vdW-DF2 predicts that ordered Mg0.5Cd0.5Se (P3m1) (on the lattice of MgZnSe2) has a K0 of 61 GPa. AM05 predicts that Ta3MoC4 (Pm-3m) has a K0 of 350 GPa.